Computed values

* K3GaCl6 (Cmc21): r2SCAN+rVV10 theoretical electronic band gap 3.65 eV